DFT results

When an In atom (with a share of the trapped electrons; neighbours O at 2.06, 2.14, 2.20 and 2.28 Å; nearest metal In at 2.74 Å; 3.97 Å from the defect) at interstitial H (charge -1; as a hydroxyl; nearest metals In at 2.6 Å, Ga at 2.7 Å, In at 2.8 Å, In at 2.9 Å and In at 2.9 Å) in amorphous In-Ga-Zn oxide (In:Ga:Zn = 2:2:1) is calculated with LAK ΔSCF on r2SCAN geometries (remark: not checked against measurements; a learned potential made the glass; the structure isn't a minimum in HSE06; metals trap two of the electrons, and in HSE06 such forms are almost never as stable as charge +1; includes a lasting rearrangement of the glass; without the cell's charged background, about 0.2 eV higher per unit of positive charge), the In 3d core-level binding energy shift relative to the In average in the defect-free film is -0.32 eV.
We ran HSE06-D3(BJ)//r2SCAN+rVV10 on the etch step (*NH)2(*O)Si(OH) + HF(g) → (*NH)2(*O)SiF + H2O(g) (HF replacing OH) on amorphous Si₂N₂O with 1.7 × 10¹⁴ NH₂/cm², 3.4 × 10¹⁴ OH/cm² and 3.4 × 10¹⁴ NH/cm² (fourfold-coordinated Si, initially 1.62/1.66 Å from its O neighbors and 1.70/1.73 Å from its N neighbors, 1.62 Å bond dissociates, 1.18 nm² simulation cell) (remark: not checked against measurements; one patch of a glass that a learned potential made; one site of one small amorphous model; the surface is metastable, as it has a lower form) and found that its adsorption energy of the pre-reaction complex (negative if exothermic) is -0.58 eV.